Computed values

With r2SCAN meta-GGA, we obtain for an Ir atom inserted into amorphous SrTiO3 (net charge 0, mean of per-cell minimum-energy sites) (remark: this method missed its lab check; a learned potential made the glass) a nearest-neighbour distance from Ir of 1.94 Å.